Calculated properties

1. Sr₂CeZrO₆ (P2₁/c): r²SCAN ⟨V_Bader⟩(Sr) 16.8 Å^3, ⟨V_Bader⟩(Ce) 15.4 Å^3, ⟨V_Bader⟩(Zr) 10.1 Å^3, ⟨V_Bader⟩(O) 15.0 Å^3
2. L21 ScAu₂Al: r²SCAN lightness in the CIE L*a*b* color space 80, a* (CIELAB colour) 3, b* 16, CIELAB chroma 16
3. SrCu₅Ga₇ (Imm2): r²SCAN real dielectric function ε_1(633 nm) -16, imaginary part of the relative permittivity at 633 nm 33
4. Ca₇Tl₂PbN₂ (Cmmm): r²SCAN average interband contribution to Im(ε) in the 800–2500 nm range 5.7
5. UOBr (R-3m): r2SCAN+rVV10 abs(m_spin) on U (SOC) 2.01 Bohr magnetons
6. NaBaMoF₆ (P312): r2SCAN+U shifted to the HSE06 gap refractive index in the long-wavelength limit 1.49, high-frequency dielectric constant 2.22, index of refraction at 589 nm 1.50, long-wavelength refractive-index anisotropy 0.002, birefringence at a wavelength of 589 nm 0.001, Abbe number 64
7. Sc2ZrAlN (P4/mmm): r²SCAN (remark: metallic, and in good metals electrons carry most of the heat) κ_el at 300 K from the Wiedemann–Franz relation 28 W m-1 K-1, B/G 1.40, longitudinal sound velocity v_L 7.64 km/s, shear-wave speed c_s 4.63 km/s, Debye sound velocity v_D 5.11 km/s, T_Debye 590 K, minimum lattice contribution to the thermal conductivity 1.4 W m-1 K-1
8. ZnGaAlTe₃Se (P1): r2SCAN + spin-orbit coupling spin-orbit split-off energy 0.73 eV, valence-band spin splitting 0.00 meV, valence-band spin-splitting constant 0.20 eV Å, CB spin splitting 8 meV, spin-splitting parameter α of the conduction band 0.21 eV Å
9. L21 Co₂MnSi: r²SCAN real dielectric function ε_1(633 nm) 11, imaginary part of the relative permittivity at 633 nm 9.4
10. Mo2Ir2PtB5 (Imm2): r²SCAN bare Drude plasma energy 3.65 eV, minimum unscreened ħω_p over polarizations 2.74 eV, fraction of incident sunlight absorbed by an opaque specimen 42 %, luminous transmittance T_lum for a 10 nm thin film 24 %, hyperbolic window width 0.00 eV, average interband contribution to Im(ε) in the 800–2500 nm range 44
11. Ba₂Ag₂CoO₂Se₂ (I4/mmm): r²SCAN electron density-of-states effective mass 0.53 mₑ, N_C (300 K) 9.7e+18 cm^-3, energy offset of the next same-spin conduction band 0.50 eV, effective mass of a hole (m*_h) 0.90 mₑ, effective hole mass for density of states calculations 1.5 mₑ, effective density of states in the valence band at 300 K 4.7e+19 cm^-3
12. Na2Co2F7 (C2/m): r2SCAN+U enthalpy of formation -2.54 eV/atom
13. Gd₂NiO₄ (I4/mmm): r2SCAN+U hole effective mass m_h* in the (001) plane 0.65 mₑ
14. NiIr (R-3m): r²SCAN imaginary dielectric function ε_2 (interband only) at 0.5 eV 182, imaginary dielectric function ε_2 (interband only) at 0.75 eV 103, imaginary dielectric function ε_2 (interband only) at 1 eV 78, imaginary dielectric function ε_2 (interband only) at 1.25 eV 50, imaginary dielectric function ε_2 (interband only) at 1.5 eV 39, imaginary dielectric function ε_2 (interband only) at 2 eV 27
15. Ca5(AsO4)3(O2) (P63/m): r²SCAN volume magnetization μ_0M 0.040 T, spin polarization at E_F -100 %
16. C₁₂H₂₄Br₂CaN₆O₇ (C2): r2SCAN+rVV10 bandgap pressure coefficient α_P 38.1 meV/GPa, calculated V(dE_g/dV) -0.65 eV, calculated hydrostatic deformation potential of the lowest direct gap (dE/d ln V) 0.69 eV, bulk modulus under hydrostatic loading 16.9 GPa
17. LiBaLaTe₃ (Cmcm): r2SCAN+rVV10 shifted to the HSE06 gap n_a(589 nm) 3.02, index of refraction for b-polarized light (589 nm) 2.86, refractive index along the c axis at 589 nm 2.89
18. LaRhAl (Pbcm): r²SCAN ⟨V_Bader⟩(La) 23.1 Å^3, ⟨V_Bader⟩(Rh) 28.4 Å^3, ⟨V_Bader⟩(Al) 12.8 Å^3
19. EuDyAgS₃ (C2/m): r²SCAN cell volume per atom 22.6 A^3/atom
20. Na₄CuIn₃O₈ (C2/m): r²SCAN ⟨V_Bader⟩(Na) 8.1 Å^3, ⟨V_Bader⟩(Cu) 9.2 Å^3, ⟨V_Bader⟩(In) 11.9 Å^3, ⟨V_Bader⟩(O) 14.6 Å^3
21. Ba₃SrP₂N₆ (P-3m1): r²SCAN m_e* in the ab plane 0.75 mₑ, electron effective mass along [001] 0.25 mₑ
22. Ta₂Ni₃Pd₄ (C2/m): r²SCAN enthalpy of formation -0.33 eV/atom
23. Zr₂Zn (I4/mcm): r²SCAN 450 nm reflectance 58 %, 550 nm reflectance 60 %, 633 nm reflectance 62 %, 650 nm reflectance 63 %
24. CaIrF6 (C2/m): r²SCAN average net Bader charge per Ca atom 1.72 e, average net Bader charge per Ir atom 2.23 e, average net Bader charge per F atom -0.66 e
25. K₄Zn₂SnGe (Amm2): r²SCAN electric field gradient V_zz at Ge -2.12 ×10²¹ V/m², asymmetry parameter η of the Ge EFG tensor 0.21, Ge NQCC (absolute value) 10.0 MHz, position of the highest-frequency peak in the germanium NQR spectrum 1.67 MHz
26. MgCoSi (Pnma): r²SCAN enthalpy of formation -0.31 eV/atom
27. LaCe₂CuN₄ (Cmcm): r²SCAN formation energy relative to the convex hull 0.0 meV atom⁻¹, E_coh 5.70 eV/atom, calculated density 7.45 g cm⁻³
28. Zr₂CoPt₉ (P4/mmm): r²SCAN cell volume per atom 15.7 A^3/atom
29. Ti₄InC₂ (R-3m): r²SCAN shortest Ti–C distance 2.10 Å, shortest Ti–In distance 3.03 Å
30. CaMn₈S₁₆ (P-3m1): r2SCAN+rVV10 average net Bader charge per Ca atom 1.53 e, average net Bader charge per Mn atom 1.35 e, average net Bader charge per S atom -0.77 e
31. Re2TeSe2S (P-1): r2SCAN+rVV10 shortest Re–S distance 2.33 Å, shortest Re–Se distance 2.43 Å, shortest Re–Te distance 2.66 Å
32. PF₅ (I4/m): r2SCAN+rVV10 shortest P–F distance 1.56 Å